[DD-r²SCAN] monoclinic HfO2 (P2_1/c), substitutional rhenium on the hafnium site, total magnetic moment 3 μB for q = 0 and 2 μB for q = -1 (remark: such values missed their lab check): vertical emission energy if radiative (electron capture at charge 0) = 0.57 eV, vertical photoionization energy (electron release from charge -1) = 2.31 eV